{"compound": "LaYSbTe", "space_group": "R3m", "method": "r2SCAN meta-GGA", "computed band gap [eV]": 0.00}
{"compound": "In4N3Sb", "space_group": "P3m1", "system": "on the lattice of In4N3As", "method": "DFT-LDA", "computed band gap [eV]": 0.00}
{"compound": "Al2ZrO5", "space_group": "Cmcm", "system": "+1% biaxial strain in the (001) plane, other dimensions held", "method": "evGW0@r2SCAN", "computed band gap [eV]": 7.31}
{"compound": "BaSr2As2", "space_group": "P-3m1", "method": "B1WC", "computed band gap [eV]": 2.14}
{"compound": "Ba3SrTa2O9", "space_group": "P-3m1", "system": "-1% biaxial strain in the (0001) plane", "method": "HSE06 hybrid DFT", "computed band gap [eV]": 4.98}
{"compound": "YBiO2S", "space_group": "P3m1", "method": "RS-DDH", "computed band gap [eV]": 3.36}
{"compound": "BeCdO2", "space_group": "I-42d", "system": "at 3 GPa", "method": "HSE06 hybrid DFT", "computed band gap [eV]": 2.98}
{"compound": "BaPt2", "space_group": "Fd-3m", "method": "HSE06 hybrid DFT", "computed band gap [eV]": 0.00}